Computed values

MACE-MPA-0 (machine-learned potential) run on hexagonal Mg3NiIn3Ge2 in No. 189 finished: lowest optical phonon at the zone centre (negative if imaginary) = 62.81 cm⁻¹
SevenNet-l3i5 (machine-learned potential) run on monoclinic Sc2NO in No. 15 finished: lowest optical phonon at the zone centre (negative if imaginary) = 169.5 cm⁻¹
MACE-MPA-0 (machine-learned potential) run on tetragonal TiNi3Zn2 in No. 123 finished: lowest optical phonon at the zone centre (negative if imaginary) = 95.17 cm⁻¹
GGA-PBEsol run on tetragonal RuCuGa2 in No. 123 finished: lowest optical phonon at the zone centre (negative if imaginary) = 108.2 cm⁻¹
PET-MAD-S 1.6 (machine-learned potential) run on orthorhombic Al2B3As3Sb2 in No. 44 finished: lowest optical phonon at the zone centre (negative if imaginary) = 61.00 cm⁻¹
GGA-PBEsol run on monoclinic Ga4Al2AsSb5 in No. 5 finished: lowest optical phonon at the zone centre (negative if imaginary) = 52.45 cm⁻¹
PET-MAD-S 1.6 (machine-learned potential) run on trigonal Al3BN2P2 in No. 156 finished: lowest optical phonon at the zone centre (negative if imaginary) = 104.4 cm⁻¹
GGA-PBEsol run on tetragonal Co4AgAl5 in No. 123 finished: lowest optical phonon at the zone centre (negative if imaginary) = 66.23 cm⁻¹
PET-OMat-S (machine-learned potential) run on PdNiCu4 in P4/mmm finished: lowest optical phonon at the zone centre (negative if imaginary) = 90.80 cm⁻¹
PET-OMAD-S (machine-learned potential) run on Ti4GaC2S in P-6m2 finished: lowest optical phonon at the zone centre (negative if imaginary) = 103.6 cm⁻¹
GGA-PBEsol run on hexagonal RbCaCO3F in No. 187 finished: lowest optical phonon at the zone centre (negative if imaginary) = 32.89 cm⁻¹
PET-OMat-S (machine-learned potential) run on cubic Ca6Mg2N in No. 225 finished: lowest optical phonon at the zone centre (negative if imaginary) = 42.44 cm⁻¹